Simulation summary

At the r²SCAN ΔSCF on r²SCAN+rVV10 geometries level, a surface Mo atom (bonded to 10 Mo, and to Cl and Si of the adsorbate; 0.1 Å above the adsorbate-free surface's top heavy atom; one of 3 alike) beside reacted SiMeCl3 (split into CH3Si (on Mo) and 3 × Cl (on Mo)) on bare Mo(110) surface (adsorption density 0.89 nm⁻²) (remark: its lab check passed, but had no case like this; other products may be lower) shows a binding energy of the Mo 3d5/2 photoemission line (zero at the Fermi level, calibrated using one measured line) of 227.87 eV, a Mo 3d5/2 binding energy shift relative to the substrate peak of -0.03 eV, a Mo 3d5/2 core-level shift excluding final-state screening, relative to the same line of the substrate of 0.07 eV and a final-state term of ΔE_B(Mo 3d5/2) relative to the substrate peak of -0.10 eV.